GGA-PBE run on CdAl₄ intermetallic in R-3m, +2% uniaxial strain along [11-20] (remark: doubtful) finished: mean density of states in a window of roughly ±0.2 eV centred on EF = 0.419 states/eV per atom
GGA-PBE run on FeNiGe₂ (iron nickel germanide) in Pmc2₁, -1.5% biaxial strain in the (001) plane finished: mean density of states in a window of roughly ±0.2 eV centred on EF = 0.742 states/eV per atom, near-EF spin polarization = -52.14 %, maximum spin magnetic moment on a single atom = 1.205 μ_B, E(ε) − E(0) = 3.049 meV per atom, average in-plane stress (tensile positive) = -2.348 GPa
GGA-PBEsol run on ZrW₂TaSi₄ (zirconium tungsten tantalum silicide) in Pm finished: mean density of states in a window of roughly ±0.2 eV centred on EF = 0.622 states/eV per atom
revPBE run on VNiSi (vanadium nickel silicide) in F-43m finished: mean density of states in a window of roughly ±0.2 eV centred on EF = 1.301 states/eV per atom, mean Fermi velocity ⟨vF⟩ = 1.427 10⁵ m/s, near-EF spin polarization = 80.94 %, maximum spin magnetic moment on a single atom = 0.737 μ_B